Computed values

SnCuAu2 [R3m, #160], -1.5% biaxial strain in the (10-10) plane; vdW-DF-cx; volume per atom: 18.9 Å3/atom
In3Co2Mn [Cmmm, #65]; SevenNet-l3i5 (machine-learned potential); bulk modulus B_0: 85 GPa
La3MgO [Pm-3m, #221]; SG4; polycrystalline longitudinal elastic wave velocity v_l: 4.249 km/s; transverse elastic wave velocity in the polycrystal: 2.427 km/s; Debye temperature from elastic constants: 272.2 K
ordered In0.25Ga0.25Al0.5P0.75As0.25 [Cm, #8]; PBEsol; volume per atom: 22.1 Å3/atom